harmonic transition-state theory on rev-vdW-DF2 predicts that the reaction SiH3Cl* → SiH3* + Cl* on Cu(111) (remark: this method missed its lab check on barriers) has a log10 of the forward rate constant in s⁻¹ at 200 °C of 9.0, a log10 of the forward rate constant in s⁻¹ at 300 °C of 9.6, a log10 of the forward rate constant in s⁻¹ at 400 °C of 10.1, a log10 of the reverse rate constant in s⁻¹ at 300 °C, per site at unit coverages of 4.9 and a log10 of the reaction probability per incident gas molecule at 300 °C of -3.1.